Calculated properties

## CsRbO6Cl2 (space group R3m, no. 160)
PBE results
remark: doubtful
cell length c: 18.68 Å

## CsRbSr2Cl6 (space group Amm2)
PBE results
remark: doubtful
cell length c: 14.63 Å

## WTeO6 (space group P21, no. 4)
PBEsol results
remark: doubtful
cell length c: 7.408 Å

## beta-InSe (space group P63/mmc), Bi substituting for Se, 1 in 16
PBE+D3(BJ) results
remark: doubtful
cell length c: 16.93 Å
⟨dNN⟩ (dopant site, 3-fold coordination): 2.894 Å